## originally pristine wurtzite-type ZnO(10-10) surface carrying 4.5 H adatoms per nm², surface unit cell of 1.34 nm²
r2SCAN+rVV10 results
E_vac(modified) − E_vac(unmodified), each relative to the potential deep in the slab: -0.73 eV

## amorphous SiO₂ with F (rearranged, 4.1 HF adsorbed per nm²), surface unit cell of 1.45 nm²
rev-vdW-DF2//r2SCAN+rVV10 results
remark: a rebuilt layer, which a real surface needn't reach; one patch of a glass that a learned potential made
E_vac(modified) − E_vac(unmodified), each relative to the potential deep in the slab: -0.35 eV

## a rearranged form of bare β-Ga2O3(010), after adsorbing 5.1 HF per nm², 1.37 nm² cell
HSE06//r2SCAN+rVV10 results
remark: a rebuilt layer, which a real surface needn't reach
E_vac(modified) − E_vac(unmodified), each relative to the potential deep in the slab: -0.06 eV

## 4H-SiC(0001) slab with each top Si singly terminated by OH, after one-for-one replacement of OH with F to a coverage of 3.1 F/nm², surface unit cell of 0.98 nm²
HSE06//r2SCAN+rVV10 results
remark: on the hexagonally stacked one of this polytype's two terraces; r2SCAN+rVV10 missed its lab check on level shifts; the starting surface has a lower form
E_vac(modified) − E_vac(unmodified), each relative to the potential deep in the slab: 0.51 eV